GGA-PBEsol gives the tetragonal (P42/nmc) phase of HfO2 doped with Mg on 3.12% of cation sites, with 1.56% of the O sites vacant for charge compensation (in-plane cell vectors of the polar phase's (111) plane scaled by -3% biaxial strain, own orientation of lowest energy, one special quasi-random Hf31MgO63 cell) (remark: not checked against measurements; the tetragonal cell is distorted, and is tetragonal only on average) a pseudocubic short-axis length of 5.106 Å, an intermediate axis length of the pseudocubic unit cell of 5.112 Å and a longest pseudocubic lattice constant of 5.232 Å. LDA predicts that monoclinic (P21/c) HfO2 with In on 6.25% of the cation sites and compensating vacancies on 1.56% of the O sites (clamped to the polar phase's (001) plane at 0% biaxial strain, in its own lowest orientation, one quasi-random Hf30In2O63 cell) (remark: not checked against measurements) has a pseudocubic short-axis length of 4.987 Å, an intermediate axis length of the pseudocubic unit cell of 5.184 Å and a longest pseudocubic lattice constant of 5.224 Å. GGA-PBEsol gives (Sc, P)-codoped t-Hf0.5Zr0.5O2 (P42/nmc) with dopants on 3.12% and 3.12% of cation sites, respectively (cell and ions relaxed to zero stress, single Hf15Zr15ScPO64 SQS cell) (remark: not checked against measurements) a pseudocubic short-axis length of 5.055 Å, an intermediate axis length of the pseudocubic unit cell of 5.056 Å and a longest pseudocubic lattice constant of 5.160 Å. LDA predicts that monoclinic (P21/c) ZrO2 with La on 12.5% of the cation sites, Ge on 6.25% of the cation sites and compensating vacancies on 3.12% of the O sites (stress-free, one quasi-random Zr26La4Ge2O62 cell) (remark: not checked against measurements) has a pseudocubic short-axis length of 5.159 Å, an intermediate axis length of the pseudocubic unit cell of 5.213 Å and a longest pseudocubic lattice constant of 5.240 Å. r²SCAN gives P42/nmc-phase HfO2 with 6.25% Mo cation substitution compensated by vacancies on 3.12% of the cation sites (cell and ions relaxed to zero stress, single Hf29Mo2O64 SQS cell) (remark: not checked against measurements; the tetragonal cell is distorted, and is tetragonal only on average) a pseudocubic short-axis length of 5.055 Å, an intermediate axis length of the pseudocubic unit cell of 5.081 Å and a longest pseudocubic lattice constant of 5.226 Å. GGA-PBEsol gives antipolar orthorhombic (Pbca) HfO2 with Al on 12.5% of the cation sites and compensating vacancies on 3.12% of the O sites, with the dopants filling adjacent cation planes in turn, normal to the polar phase's c axis (no external stress, supercell composition Hf28Al4O62) (remark: not checked against measurements) a pseudocubic short-axis length of 4.961 Å, an intermediate axis length of the pseudocubic unit cell of 5.002 Å and a longest pseudocubic lattice constant of 5.171 Å. GGA-PBEsol gives (Y, Ta)-codoped t-HfO2 (P42/nmc) with dopants on 6.25% and 6.25% of cation sites, respectively (in-plane cell vectors of the polar phase's (001) plane scaled by 0% biaxial strain, own orientation of lowest energy, one special quasi-random Hf28Y2Ta2O64 cell) (remark: not checked against measurements; the tetragonal cell is distorted, and is tetragonal only on average) a pseudocubic short-axis length of 5.029 Å, an intermediate axis length of the pseudocubic unit cell of 5.075 Å and a longest pseudocubic lattice constant of 5.235 Å. LDA gives HfO2 with the antipolar Pbca structure (epitaxially strained to the (011) plane of the polar phase at 0% biaxial strain, in its own lowest-energy orientation) (remark: not checked against measurements) a pseudocubic short-axis length of 4.951 Å, an intermediate axis length of the pseudocubic unit cell of 5.004 Å and a longest pseudocubic lattice constant of 5.182 Å. GGA-PBEsol predicts that antipolar orthorhombic (Pbca) HfO2 with Lu on 18.8% of the cation sites and compensating vacancies on 4.69% of the O sites (stress-free, one quasi-random Hf26Lu6O61 cell) (remark: not checked against measurements) has a pseudocubic short-axis length of 5.058 Å, an intermediate axis length of the pseudocubic unit cell of 5.103 Å and a longest pseudocubic lattice constant of 5.188 Å. GGA-PBEsol predicts that Lu-doped Pbcn HfO2 (6.25 cat.% Lu) with compensating O vacancies on 1.56% of O sites (cell and ions relaxed to zero stress, single Hf30Lu2O63 SQS cell) (remark: not checked against measurements) has a pseudocubic short-axis length of 4.949 Å, an intermediate axis length of the pseudocubic unit cell of 5.195 Å and a longest pseudocubic lattice constant of 5.658 Å. LDA gives antipolar orthorhombic (Pbca) HfO2 with Ce on 6.25% of the cation sites, with the dopants filling adjacent cation planes in turn, normal to the polar phase's c axis (no external stress, supercell composition Hf30Ce2O64) a pseudocubic short-axis length of 4.982 Å, an intermediate axis length of the pseudocubic unit cell of 5.026 Å and a longest pseudocubic lattice constant of 5.195 Å. r²SCAN gives Hf0.5Zr0.5O2 with the monoclinic P21/c structure, Sr acceptors on 6.25% of the cation sublattice, O-site vacancies (3.12%) providing charge compensation (in-plane cell vectors of the polar phase's (001) plane scaled by -2% biaxial strain, own orientation of lowest energy, one special quasi-random Hf15Zr15Sr2O62 cell) (remark: not checked against measurements) a pseudocubic short-axis length of 4.957 Å, an intermediate axis length of the pseudocubic unit cell of 5.184 Å and a longest pseudocubic lattice constant of 5.396 Å. LDA predicts that Sn-doped monoclinic Hf0.5Zr0.5O2 (P21/c) with 6.25% of cation sites doped and uncompensated O vacancies on 3.12% of O sites (cell and ions relaxed to zero stress, single Hf15Zr15Sn2O62 SQS cell) (remark: not checked against measurements) has a pseudocubic short-axis length of 5.040 Å, an intermediate axis length of the pseudocubic unit cell of 5.160 Å and a longest pseudocubic lattice constant of 5.230 Å. GGA-PBEsol predicts that tellurium-doped o-Hf0.5Zr0.5O2 (Pbcn), dopant content 3.12% of cation sites (cell and ions relaxed to zero stress, single Zr16Hf15TeO64 SQS cell) (remark: not checked against measurements) has a pseudocubic short-axis length of 4.955 Å, an intermediate axis length of the pseudocubic unit cell of 5.208 Å and a longest pseudocubic lattice constant of 5.700 Å. LDA predicts that polar orthorhombic (Pca21) ZrO2 with Sc on 6.25% of the cation sites and compensating vacancies on 1.56% of the O sites (in-plane cell vectors of the polar phase's (001) plane scaled by 0% biaxial strain, own orientation of lowest energy, one special quasi-random Zr30Sc2O63 cell) (remark: not checked against measurements) has a pseudocubic short-axis length of 5.015 Å, an intermediate axis length of the pseudocubic unit cell of 5.041 Å and a longest pseudocubic lattice constant of 5.201 Å. r2SCAN+rVV10 gives the tetragonal (P42/nmc) phase of HfO2 doped with Ba on 3.12% of cation sites, with 1.56% of the O sites vacant for charge compensation (in-plane cell vectors of the polar phase's (001) plane scaled by +1% biaxial strain, own orientation of lowest energy, one special quasi-random Hf31BaO63 cell) (remark: not checked against measurements; the tetragonal cell is distorted, and is tetragonal only on average) a pseudocubic short-axis length of 5.069 Å, an intermediate axis length of the pseudocubic unit cell of 5.074 Å and a longest pseudocubic lattice constant of 5.305 Å. HSE predicts that P21/c ZrO2 with 3.12% of the cations replaced by Mg and 6.25% by Nb (cell and ions relaxed to zero stress, single Zr29Nb2MgO64 SQS cell) (remark: not checked against measurements) has a pseudocubic short-axis length of 5.133 Å, an intermediate axis length of the pseudocubic unit cell of 5.180 Å and a longest pseudocubic lattice constant of 5.316 Å. HSE predicts that monoclinic (P21/c) Hf0.5Zr0.5O2 with La on 12.5% of the cation sites and W on 6.25% of the cation sites (stress-free, one quasi-random Hf13Zr13La4W2O64 cell) (remark: not checked against measurements; the monoclinic phase is strongly distorted) has a pseudocubic short-axis length of 5.156 Å, an intermediate axis length of the pseudocubic unit cell of 5.224 Å and a longest pseudocubic lattice constant of 5.494 Å. r2SCAN+rVV10 predicts that antipolar orthorhombic (Pbca) ZrO2 with Ni on 6.25% of the cation sites and compensating vacancies on 3.12% of the O sites (stress-free, one quasi-random Zr30Ni2O62 cell) (remark: not checked against measurements) has a pseudocubic short-axis length of 5.025 Å, an intermediate axis length of the pseudocubic unit cell of 5.099 Å and a longest pseudocubic lattice constant of 5.237 Å. r²SCAN gives Mn-doped Pbcn HfO2 (3.12 cat.% Mn) with compensating O vacancies on 1.56% of O sites (cell and ions relaxed to zero stress, single Hf31MnO63 SQS cell) (remark: not checked against measurements) a pseudocubic short-axis length of 4.906 Å, an intermediate axis length of the pseudocubic unit cell of 5.227 Å and a longest pseudocubic lattice constant of 5.733 Å. r2SCAN+rVV10 predicts that monoclinic (P21/c) HfO2 with Sc on 6.25% of the cation sites and compensating vacancies on 1.56% of the O sites (clamped to the polar phase's (001) plane at -2% biaxial strain, in its own lowest orientation, one quasi-random Hf30Sc2O63 cell) (remark: not checked against measurements) has a pseudocubic short-axis length of 4.918 Å, an intermediate axis length of the pseudocubic unit cell of 5.120 Å and a longest pseudocubic lattice constant of 5.334 Å. r2SCAN+rVV10 gives polar orthorhombic (Pca21) ZrO2 with Y on 6.25% of the cation sites and compensating vacancies on 1.56% of the O sites (in-plane cell vectors of the polar phase's (001) plane scaled by +1% biaxial strain, own orientation of lowest energy, one special quasi-random Zr30Y2O63 cell) (remark: not checked against measurements) a pseudocubic short-axis length of 5.052 Å, an intermediate axis length of the pseudocubic unit cell of 5.127 Å and a longest pseudocubic lattice constant of 5.333 Å. r²SCAN gives the antipolar Pbca phase of ZrO2 with 6.25% of the cations replaced by La, another 3.12% by Ti and 1.56% of the O atoms removed for charge compensation (cell and ions relaxed to zero stress, single Zr29La2TiO63 SQS cell) (remark: not checked against measurements) a pseudocubic short-axis length of 5.069 Å, an intermediate axis length of the pseudocubic unit cell of 5.137 Å and a longest pseudocubic lattice constant of 5.287 Å. GGA-PBEsol gives polar orthorhombic (Pca21) Hf0.5Zr0.5O2 with Ca on 3.12% of the cation sites and compensating vacancies on 1.56% of the O sites (in-plane cell vectors of the polar phase's (111) plane scaled by -2% biaxial strain, own orientation of lowest energy, one special quasi-random Zr16Hf15CaO63 cell) (remark: not checked against measurements) a pseudocubic short-axis length of 5.010 Å, an intermediate axis length of the pseudocubic unit cell of 5.048 Å and a longest pseudocubic lattice constant of 5.198 Å. LDA predicts that Ge-alloyed polar Pca2₁ Hf0.5Zr0.5O2 with Ge on 6.25% of cation sites (in-plane cell vectors of the polar phase's (001) plane scaled by +3% biaxial strain, own orientation of lowest energy, one special quasi-random Hf15Zr15Ge2O64 cell) (remark: not checked against measurements; the best-oriented polar phase is strongly distorted) has a pseudocubic short-axis length of 4.886 Å, an intermediate axis length of the pseudocubic unit cell of 5.126 Å and a longest pseudocubic lattice constant of 5.371 Å. LDA gives the tetragonal (P42/nmc) phase of Hf0.5Zr0.5O2 doped with Gd on 18.8% of cation sites, with 4.69% of the O sites vacant for charge compensation (cell and ions relaxed to zero stress, single Hf13Zr13Gd6O61 SQS cell) (remark: not checked against measurements; the tetragonal cell is distorted, and is tetragonal only on average; nearer to cubic than to tetragonal) a pseudocubic short-axis length of 5.087 Å, an intermediate axis length of the pseudocubic unit cell of 5.095 Å and a longest pseudocubic lattice constant of 5.096 Å. GGA-PBEsol predicts that ZrO2 with the monoclinic P21/c structure, Mg acceptors on 3.12% of the cation sublattice, O-site vacancies (1.56%) providing charge compensation (in-plane cell vectors of the polar phase's (001) plane scaled by +1% biaxial strain, own orientation of lowest energy, one special quasi-random Zr31MgO63 cell) (remark: not checked against measurements) has a pseudocubic short-axis length of 5.099 Å, an intermediate axis length of the pseudocubic unit cell of 5.250 Å and a longest pseudocubic lattice constant of 5.300 Å. GGA-PBEsol predicts that ZrO2 with the monoclinic P21/c structure, Ca acceptors on 3.12% of the cation sublattice, O-site vacancies (1.56%) providing charge compensation (in-plane cell vectors of the polar phase's (001) plane scaled by -1% biaxial strain, own orientation of lowest energy, one special quasi-random Zr31CaO63 cell) (remark: not checked against measurements) has a pseudocubic short-axis length of 5.004 Å, an intermediate axis length of the pseudocubic unit cell of 5.206 Å and a longest pseudocubic lattice constant of 5.340 Å. LDA gives antipolar Pbca HfO2 doped with 50 cat.% Zr that successively fills adjacent cation planes perpendicular to the b axis of the polar phase (no external stress, supercell composition Hf16Zr16O64) a pseudocubic short-axis length of 4.968 Å, an intermediate axis length of the pseudocubic unit cell of 5.016 Å and a longest pseudocubic lattice constant of 5.193 Å. LDA gives (In, Nb)-codoped t-HfO2 (P42/nmc) with dopants on 6.25% and 6.25% of cation sites, respectively (cell and ions relaxed to zero stress, single Hf28In2Nb2O64 SQS cell) (remark: not checked against measurements; the tetragonal cell is distorted, and is tetragonal only on average) a pseudocubic short-axis length of 5.020 Å, an intermediate axis length of the pseudocubic unit cell of 5.022 Å and a longest pseudocubic lattice constant of 5.134 Å. GGA-PBEsol gives antipolar orthorhombic (Pbca) HfO2 with Sr on 3.12% of the cation sites and compensating vacancies on 1.56% of the O sites (clamped to the polar phase's (001) plane at +1% biaxial strain, in its own lowest orientation, one quasi-random Hf31SrO63 cell) (remark: not checked against measurements) a pseudocubic short-axis length of 4.973 Å, an intermediate axis length of the pseudocubic unit cell of 5.073 Å and a longest pseudocubic lattice constant of 5.292 Å. r2SCAN+rVV10 gives monoclinic (P21/c) ZrO2 with Al on 6.25% of the cation sites and Ta on 6.25% of the cation sites (clamped to the polar phase's (001) plane at +2% biaxial strain, in its own lowest orientation, one quasi-random Zr28Al2Ta2O64 cell) (remark: not checked against measurements) a pseudocubic short-axis length of 5.108 Å, an intermediate axis length of the pseudocubic unit cell of 5.120 Å and a longest pseudocubic lattice constant of 5.378 Å.